interstitial H in amorphous In-Ga-Zn oxide (In:Ga:Zn = 3:2:1), 174-atom sample no. 1 by HSE (remark: a learned potential made the glass; the activation energy is too high, to judge by measurements) => long-range migration barrier from the deepest site (charge +1) 1.22 eV